Relaxed structures from a DFT study of Ti(C6H6)2 adsorbed on Si/Ti-terminated Ti5Si3(0001)

They can include metastable forms and reference structures, such as a clean host or a free molecule. Learned potentials proposed many of the starting structures, and made any amorphous part.

A slab (C12H12Si36Ti55, net moment 2.4 μB), relaxed in rev-vdW-DF2 with the first 48 atoms held:
115
Lattice="12.894 0 0 -6.447 11.1665 0 0 0 27.5" pbc="T T F"
Si 6.447 0.807 6
Si 2.525 1.458 6
Si 10.369 1.458 6
Ti 0 1.858 6
Ti 4.838 2.793 6
Ti 8.056 2.793 6
Si 0 4.529 6
Si 3.922 5.18 6
Si 8.972 5.18 6
Ti 6.447 5.58 6
Ti -1.609 6.515 6
Ti 1.609 6.515 6
Si 6.447 8.251 6
Si -2.525 8.902 6
Si 2.525 8.902 6
Ti 0 9.303 6
Ti -4.838 10.237 6
Ti 4.838 10.237 6
Ti 4.298 0 7.276
Ti 8.596 0 7.276
Ti -2.149 3.722 7.276
Ti 2.149 3.722 7.276
Ti -4.298 7.444 7.276
Ti 4.298 7.444 7.276
Ti 1.609 0.929 8.552
Ti 11.285 0.929 8.552
Ti 6.447 1.864 8.552
Si 3.922 2.264 8.552
Si 8.972 2.264 8.552
Si 0 2.915 8.552
Ti 4.838 4.651 8.552
Ti 8.056 4.651 8.552
Ti 0 5.586 8.552
Si -2.525 5.987 8.552
Si 2.525 5.987 8.552
Si 6.447 6.637 8.552
Ti -1.609 8.373 8.552
Ti 1.609 8.373 8.552
Ti 6.447 9.308 8.552
Si -3.922 9.709 8.552
Si 3.922 9.709 8.552
Si 0 10.36 8.552
Ti 4.298 0 9.829
Ti 8.596 0 9.829
Ti -2.149 3.722 9.829
Ti 2.149 3.722 9.829
Ti -4.298 7.444 9.829
Ti 4.298 7.444 9.829
Ti 4.872 2.821 11.024
Ti 8.021 2.82 11.025
Si 6.447 0.78 11.061
Si 2.577 1.495 11.133
Si 10.316 1.495 11.132
Ti 0 1.832 11.099
Si 0 4.519 11.067
Ti 6.447 5.545 11.11
Ti -1.587 6.543 11.085
Ti 1.585 6.543 11.085
Si 6.447 8.229 11.075
Si -2.552 8.925 11.084
Si 2.552 8.925 11.084
Ti 0 9.273 11.093
Ti -4.854 10.269 11.063
Ti 4.854 10.27 11.062
Si 3.89 5.201 11.165
Si 9.002 5.201 11.166
Ti -2.079 3.77 12.538
Ti 2.078 3.771 12.537
Ti -4.273 7.468 12.527
Ti 4.273 7.469 12.527
Ti -2.094 11.137 12.53
Ti 2.094 11.139 12.529
Ti 6.447 2.002 13.386
Ti 6.448 9.364 13.398
Ti 1.579 0.92 13.473
Ti 11.314 0.922 13.473
Si 3.866 2.248 13.461
Si 9.027 2.249 13.465
Ti 0 5.588 13.465
Ti -1.617 8.398 13.462
Ti 1.618 8.399 13.461
Si 6.446 6.688 13.648
Si 3.943 9.746 13.647
Ti 4.909 4.643 13.667
Ti 7.982 4.643 13.669
Si -2.497 6.024 13.693
Si 2.497 6.024 13.691
Si -3.942 9.743 13.653
Si 0 10.339 13.743
Si 0 2.876 13.753
C 6.445 3.542 15.109
H 6.446 2.413 15.345
H 4.217 3.892 15.385
H 8.67 3.903 15.394
H 6.515 9.391 15.474
C 5.239 4.195 15.769
C 7.645 4.2 15.773
H 4.298 8.472 16.192
C 6.466 8.547 16.19
H -4.265 8.41 16.335
Ti 6.431 6.091 16.362
C 5.209 8.163 16.708
C 7.676 8.126 16.787
C 5.221 4.343 17.189
C 7.655 4.354 17.192
H 4.269 4.449 17.711
H 8.605 4.465 17.718
C 6.437 4.329 17.902
C 5.16 7.405 17.889
C 7.62 7.377 17.975
H 4.199 7.123 18.318
H 8.541 7.069 18.47
C 6.366 7.069 18.552
H 6.436 4.4 18.988
H 6.327 6.532 19.497

A slab (C12H12Si36Ti55, net moment 2.3 μB), relaxed in rev-vdW-DF2 with the first 48 atoms held:
115
Lattice="12.894 0 0 -6.447 11.1665 0 0 0 27.5" pbc="T T F"
Si 6.447 0.807 6
Si 2.525 1.458 6
Si 10.369 1.458 6
Ti 0 1.858 6
Ti 4.838 2.793 6
Ti 8.056 2.793 6
Si 0 4.529 6
Si 3.922 5.18 6
Si 8.972 5.18 6
Ti 6.447 5.58 6
Ti -1.609 6.515 6
Ti 1.609 6.515 6
Si 6.447 8.251 6
Si -2.525 8.902 6
Si 2.525 8.902 6
Ti 0 9.303 6
Ti -4.838 10.237 6
Ti 4.838 10.237 6
Ti 4.298 0 7.276
Ti 8.596 0 7.276
Ti -2.149 3.722 7.276
Ti 2.149 3.722 7.276
Ti -4.298 7.444 7.276
Ti 4.298 7.444 7.276
Ti 1.609 0.929 8.552
Ti 11.285 0.929 8.552
Ti 6.447 1.864 8.552
Si 3.922 2.264 8.552
Si 8.972 2.264 8.552
Si 0 2.915 8.552
Ti 4.838 4.651 8.552
Ti 8.056 4.651 8.552
Ti 0 5.586 8.552
Si -2.525 5.987 8.552
Si 2.525 5.987 8.552
Si 6.447 6.637 8.552
Ti -1.609 8.373 8.552
Ti 1.609 8.373 8.552
Ti 6.447 9.308 8.552
Si -3.922 9.709 8.552
Si 3.922 9.709 8.552
Si 0 10.36 8.552
Ti 4.298 0 9.829
Ti 8.596 0 9.829
Ti -2.149 3.722 9.829
Ti 2.149 3.722 9.829
Ti -4.298 7.444 9.829
Ti 4.298 7.444 9.829
Ti 4.872 2.821 11.025
Ti 8.021 2.821 11.025
Si 6.447 0.781 11.062
Si 2.577 1.495 11.133
Si 10.316 1.495 11.132
Ti 0 1.833 11.099
Si 0 4.519 11.067
Ti 6.447 5.545 11.109
Ti -1.586 6.544 11.085
Ti 1.585 6.544 11.085
Si 6.447 8.229 11.075
Si -2.552 8.926 11.084
Si 2.551 8.926 11.084
Ti 0 9.275 11.093
Ti -4.854 10.27 11.061
Ti 4.854 10.27 11.062
Si 3.89 5.202 11.165
Si 9.002 5.201 11.164
Ti -2.079 3.772 12.537
Ti 2.079 3.771 12.538
Ti -4.271 7.468 12.526
Ti 4.272 7.47 12.526
Ti -2.093 11.14 12.53
Ti 2.094 11.14 12.53
Ti 6.447 2.006 13.389
Ti 6.447 9.365 13.398
Ti 1.58 0.922 13.473
Ti 11.314 0.922 13.473
Si 9.027 2.25 13.465
Si 3.868 2.251 13.466
Ti 0 5.588 13.466
Ti -1.617 8.399 13.462
Ti 1.617 8.4 13.462
Si 6.447 6.691 13.643
Si -3.942 9.745 13.647
Si 3.941 9.746 13.648
Ti 4.91 4.646 13.669
Ti 7.984 4.646 13.666
Si -2.496 6.025 13.693
Si 2.497 6.025 13.691
Si 0 10.341 13.744
Si 0 2.877 13.752
C 6.449 3.552 15.113
H 6.45 2.424 15.351
H 4.223 3.908 15.396
H 8.675 3.909 15.389
H 6.426 9.419 15.465
C 5.247 4.21 15.774
C 7.652 4.211 15.77
H -4.292 8.475 16.248
C 6.435 8.569 16.176
H 4.269 8.449 16.253
Ti 6.448 6.109 16.356
C 5.203 8.159 16.737
C 7.672 8.174 16.734
C 5.235 4.368 17.193
C 7.669 4.372 17.188
H 4.285 4.478 17.718
H 8.621 4.484 17.709
C 6.454 4.354 17.903
C 5.213 7.41 17.925
C 7.675 7.423 17.921
H 4.273 7.112 18.39
H 8.619 7.132 18.382
C 6.446 7.096 18.545
H 6.456 4.431 18.988
H 6.45 6.563 19.493

A slab (C12H12Si36Ti55, net moment 2.8 μB), relaxed in rev-vdW-DF2 with the first 48 atoms held:
115
Lattice="12.894 0 0 -6.447 11.1665 0 0 0 27.5" pbc="T T F"
Si 6.447 0.807 6
Si 2.525 1.458 6
Si 10.369 1.458 6
Ti 0 1.858 6
Ti 4.838 2.793 6
Ti 8.056 2.793 6
Si 0 4.529 6
Si 3.922 5.18 6
Si 8.972 5.18 6
Ti 6.447 5.58 6
Ti -1.609 6.515 6
Ti 1.609 6.515 6
Si 6.447 8.251 6
Si -2.525 8.902 6
Si 2.525 8.902 6
Ti 0 9.303 6
Ti -4.838 10.237 6
Ti 4.838 10.237 6
Ti 4.298 0 7.276
Ti 8.596 0 7.276
Ti -2.149 3.722 7.276
Ti 2.149 3.722 7.276
Ti -4.298 7.444 7.276
Ti 4.298 7.444 7.276
Ti 1.609 0.929 8.552
Ti 11.285 0.929 8.552
Ti 6.447 1.864 8.552
Si 3.922 2.264 8.552
Si 8.972 2.264 8.552
Si 0 2.915 8.552
Ti 4.838 4.651 8.552
Ti 8.056 4.651 8.552
Ti 0 5.586 8.552
Si -2.525 5.987 8.552
Si 2.525 5.987 8.552
Si 6.447 6.637 8.552
Ti -1.609 8.373 8.552
Ti 1.609 8.373 8.552
Ti 6.447 9.308 8.552
Si -3.922 9.709 8.552
Si 3.922 9.709 8.552
Si 0 10.36 8.552
Ti 4.298 0 9.829
Ti 8.596 0 9.829
Ti -2.149 3.722 9.829
Ti 2.149 3.722 9.829
Ti -4.298 7.444 9.829
Ti 4.298 7.444 9.829
Ti -1.575 6.543 11.024
Ti 1.574 6.542 11.024
Si 6.447 0.784 11.075
Si 2.551 1.48 11.084
Si 10.341 1.481 11.084
Ti 0 1.829 11.093
Ti 4.854 2.825 11.063
Ti 8.039 2.825 11.061
Si 0 4.502 11.061
Si 3.869 5.217 11.133
Si 9.024 5.217 11.133
Ti 6.447 5.554 11.099
Si 6.447 8.241 11.067
Ti 0 9.268 11.109
Ti -4.862 10.265 11.085
Ti 4.86 10.265 11.086
Si -2.557 8.924 11.166
Si 2.555 8.923 11.164
Ti 4.273 0.025 12.527
Ti 8.622 0.023 12.527
Ti -2.093 3.694 12.529
Ti 2.094 3.693 12.53
Ti 4.368 7.493 12.538
Ti 8.525 7.493 12.537
Ti 6.447 1.919 13.398
Ti 0 5.724 13.387
Ti 1.618 0.954 13.462
Ti 11.277 0.954 13.462
Ti 4.867 4.643 13.474
Ti 8.026 4.643 13.472
Si -2.58 5.97 13.464
Si 2.58 5.97 13.464
Ti 6.447 9.309 13.465
Si 8.952 2.3 13.648
Si 0.001 10.41 13.647
Si 3.942 2.3 13.651
Si 0 2.894 13.744
Ti -1.537 8.366 13.667
Ti 1.537 8.365 13.668
Si -3.949 9.746 13.691
Si 3.951 9.746 13.694
Si 6.447 6.598 13.753
C -0.001 7.266 15.11
H -0.002 6.137 15.347
H -2.227 7.623 15.39
H 2.226 7.619 15.39
H 6.457 1.954 15.471
C -1.203 7.923 15.771
C 1.203 7.921 15.771
C 6.456 1.108 16.186
H 4.29 1.008 16.268
H 8.623 0.994 16.251
Ti 0.003 9.816 16.36
C 5.223 0.709 16.748
C 7.692 0.701 16.739
C -1.217 8.076 17.19
C 1.217 8.073 17.19
H -2.168 8.187 17.714
H 2.168 8.181 17.715
C 0 8.056 17.902
C -1.219 11.122 17.934
C 1.243 11.115 17.925
H -2.159 10.829 18.4
H 2.186 10.817 18.385
C 0.014 10.796 18.551
H 0 8.128 18.988
H 0.016 10.26 19.497

A slab (C12H12Si36Ti55, net moment 2 μB), relaxed in rev-vdW-DF2 with the first 48 atoms held:
115
Lattice="12.894 0 0 -6.447 11.1665 0 0 0 27.5" pbc="T T F"
Si 6.447 0.807 6
Si 2.525 1.458 6
Si 10.369 1.458 6
Ti 0 1.858 6
Ti 4.838 2.793 6
Ti 8.056 2.793 6
Si 0 4.529 6
Si 3.922 5.18 6
Si 8.972 5.18 6
Ti 6.447 5.58 6
Ti -1.609 6.515 6
Ti 1.609 6.515 6
Si 6.447 8.251 6
Si -2.525 8.902 6
Si 2.525 8.902 6
Ti 0 9.303 6
Ti -4.838 10.237 6
Ti 4.838 10.237 6
Ti 4.298 0 7.276
Ti 8.596 0 7.276
Ti -2.149 3.722 7.276
Ti 2.149 3.722 7.276
Ti -4.298 7.444 7.276
Ti 4.298 7.444 7.276
Ti 1.609 0.929 8.552
Ti 11.285 0.929 8.552
Ti 6.447 1.864 8.552
Si 3.922 2.264 8.552
Si 8.972 2.264 8.552
Si 0 2.915 8.552
Ti 4.838 4.651 8.552
Ti 8.056 4.651 8.552
Ti 0 5.586 8.552
Si -2.525 5.987 8.552
Si 2.525 5.987 8.552
Si 6.447 6.637 8.552
Ti -1.609 8.373 8.552
Ti 1.609 8.373 8.552
Ti 6.447 9.308 8.552
Si -3.922 9.709 8.552
Si 3.922 9.709 8.552
Si 0 10.36 8.552
Ti 4.298 0 9.829
Ti 8.596 0 9.829
Ti -2.149 3.722 9.829
Ti 2.149 3.722 9.829
Ti -4.298 7.444 9.829
Ti 4.298 7.444 9.829
Ti 4.867 2.812 11.022
Ti 8.01 2.82 11.033
Ti 6.446 5.546 11.022
Si 6.446 0.769 11.147
Si 2.567 1.482 11.122
Si 10.321 1.485 11.127
Ti 0.001 1.83 11.087
Si 0.005 4.504 11.075
Si 3.894 5.196 11.099
Si 9.004 5.2 11.148
Ti -1.574 6.532 11.081
Ti 1.583 6.53 11.086
Si 6.447 8.202 11.122
Si -2.543 8.912 11.072
Si 2.549 8.91 11.075
Ti 0.004 9.263 11.081
Ti -4.861 10.251 11.094
Ti 4.862 10.251 11.087
Ti -2.091 3.75 12.533
Ti 2.122 3.761 12.537
Ti 4.252 7.448 12.537
Ti -4.243 7.476 12.535
Ti -2.149 11.103 12.535
Ti 2.154 11.102 12.532
Ti 4.985 4.566 13.433
Ti 1.6 0.916 13.474
Ti 11.319 0.91 13.462
Si 3.895 2.245 13.511
Si 9.026 2.233 13.504
Ti 0.012 5.571 13.466
Si 6.451 6.67 13.512
Ti -1.618 8.379 13.463
Ti 1.628 8.37 13.466
Ti 6.453 9.322 13.474
Ti 6.471 1.937 13.603
Ti 8.005 4.593 13.604
Si 0.013 2.871 13.721
Si -2.491 6 13.677
Si 2.515 5.992 13.711
Si -3.958 9.73 13.739
Si 3.968 9.72 13.721
Si 0.006 10.324 13.677
C 6.437 3.728 15.246
H 5.464 4.292 15.444
H 5.36 1.829 15.811
C 6.339 2.327 15.813
C 7.604 4.51 15.814
H 7.55 5.606 15.813
C 7.46 1.71 16.481
C 8.696 3.842 16.483
H 7.392 0.658 16.757
C 8.624 2.46 16.792
H 9.576 4.424 16.759
H 9.453 1.978 17.31
Ti 6.778 3.529 17.562
H 4.213 5.202 17.852
H 3.915 2.772 18.404
C 4.977 4.674 18.423
H 6.305 6.4 18.562
C 4.81 3.297 18.737
C 6.164 5.353 18.827
C 5.824 2.596 19.434
C 7.178 4.656 19.527
H 5.708 1.533 19.642
C 7.022 3.271 19.82
H 8.098 5.169 19.807
H 7.814 2.726 20.33
